Simulation summary

transition-state theory on rev-vdW-DF2//r²SCAN+rVV10 run on amorphous Al2O3 surface bearing 7.2 OH groups per nm², reaction C6H6O3P* + H* → PhPO3H2 at a full inhibitor layer of phenylphosphonic acid (bound by PhPO3H2 + OH* → PC6H6O3* + H2O; 3.6 per nm²), simulation cell cross-section 1.11 nm² (remark: r2SCAN+rVV10 missed its lab check on layers' densities and losses; one patch of a glass that a learned potential made; the saddle may be that of another motion; the slab has a lower form; with estimated vibrations) finished: log10 of the forward rate coefficient in s⁻¹ at 250 °C = -1.4
transition-state theory on optB88-vdW//r²SCAN+rVV10 run on amorphous HfO2 surface bearing 6.7 OH groups per nm², reaction C5H13O2Si* + H* → C3H8 + C2H6O2Si* at a full inhibitor layer of trimethoxy(propyl)silane (bound by Si(nPr)(OMe)3 + H* → SiC5H13O2* + CH4O; 2.5 per nm²), simulation cell cross-section 1.19 nm² (remark: r2SCAN+rVV10 missed its lab check on layers' densities and losses; one patch of a glass that a learned potential made; with estimated vibrations) finished: log10 of the forward rate coefficient in s⁻¹ at 250 °C = -5.9
transition-state theory on optB88-vdW//r²SCAN+rVV10 run on bare W(110) surface, reaction C4H10N* → C4H8 + NH2* at a full inhibitor layer of butylamine (bound by BuNH2 → C4H10N* + ½ H2; 6.1 per nm²), simulation cell cross-section 1.48 nm² (remark: r2SCAN+rVV10 missed its lab check on layers' densities and losses; with estimated vibrations) finished: log10 of the forward rate coefficient in s⁻¹ at 250 °C = -5.2